the reaction Sc(Me-amd)2* + H* → Sc(Me-amd)* + HMe-amd* on Al/Sc-terminated Al3Sc(111) (HMe-amd: N,N'-dimethylacetamidine, Me-amd: N,N'-dimethylacetamidinate) was studied in rev-vdW-DF2, where its Sc-N bond length in the transition state (breaking bond) equals 4.11 angstrom, its transition-state N–H distance for the bond being formed equals 1.31 angstrom, its magnitude of the TS imaginary frequency with the slab atoms held fixed equals 1058 1/cm, its transition-state net Bader charge of the adsorbate equals -0.24 e and its ZPE difference between transition state and initial state equals -0.03 eV.